Cs2ZnSnSe4 (I-42m); LDA; formation energy: -0.83 eV/atom
AlCuSTe (#24), point defect Sn_Al, substitution level 1/8; r2SCAN; lattice constant a: 5.742 Å; lattice constant b: 5.719 Å; lattice constant c: 11.28 Å; mean distance from the doped site to its 4 nearest neighbours: 2.732 Å; change in volume per atom: 2.331 %